We ran PBEsol on an Ir self-interstitial in IrAl intermetallic in Pm3̄m, No. 221 (remark: not checked against measurements; pairs of vacancies form at almost no cost in this crystal) and found that its E_f,eff (300 °C, stoichiometric composition) is 7.83 eV.

We ran PBEsol on the Mo vacancy on Si-terminated A15 Mo3Si(210) (unreconstructed surface, lowest-energy termination) (remark: not checked against measurements; this ideal face wouldn't be stable in equilibrium) and found that its effective formation energy for the stoichiometric composition of the bulk at 300 °C, relative to that bulk is -0.24 eV.

When Ni_Al-V_Al pair in Ni₅Al₃ intermetallic in Cmmm, No. 65 (cell chosen so that a < b) is calculated with RPBE (remark: the same calculation in r2SCAN missed its lab check on diffusion in compounds; a lower form of the defect may exist), the E_f,eff (300 °C, stoichiometric composition) is 1.79 eV.

We ran RPBE on the Al adatom on Al-terminated D513 Ni2Al3(0001) (ideal cut, lowest-energy termination) (remark: not checked against measurements; this ideal face wouldn't be stable in equilibrium) and found that its effective formation energy for the stoichiometric composition of the bulk at 300 °C, relative to that bulk is -0.03 eV.